Simulation summary

Q: What does r²SCAN give for Ti3FeRh4 in C2/m?
A: The bulk resistivity times mean free path along the axis where the product is largest is 25.6 ×10⁻¹⁶ Ω m² and the current spin polarization is 30 %.

Q: What does r²SCAN give for RhBiO3 in No. 12?
A: The Bader partial charge averaged over Bi sites is 1.87 e, the Bader partial charge averaged over Rh sites is 1.35 e and the Bader partial charge averaged over O sites is -1.07 e.

Q: What does r²SCAN+rVV10 give for YSc5Sb6 in C2/m?
A: The interband imaginary permittivity ε″ at 3 eV is 14 and the interband imaginary permittivity ε″ at 5 eV is 8.0.

Task: estimate the r²SCAN result for Al3CuNi2Sc3 in No. 189.
Answer: aluminum electric field gradient (Vzz) 1.43 ×10²¹ V/m², EFG asymmetry parameter η at the Al site 0.77, magnitude of the Al quadrupole coupling constant 5.08 MHz and highest zero-field quadrupole resonance frequency of the Al nuclei 1.40 MHz